First-principles data

orthorhombic MgNa2Se2 in #72, under uniaxial strain of -1.2% in the [001] direction; LDA; calculated bandgap energy: 2.1 eV
wurtzite aluminum antimonide; HSE06@PBE; calculated bandgap energy: 1.6 eV [observed: AlSb (phase not stated): band gap = 1.6 eV (indirect, conduction minimum near X)]
trigonal ordered Si2.5Ge0.5C2 in #156; rev-vdW-DF2; calculated bandgap energy: 0.0 eV
hexagonal ordered Sn0.5Ge0.5 in #186, under uniaxial strain of -0.8% in the [11-20] direction; HSE06 (remark: doubtful: the step to a band edge, which was taken from another method's bands, may not hold here); calculated bandgap energy: 0.0 eV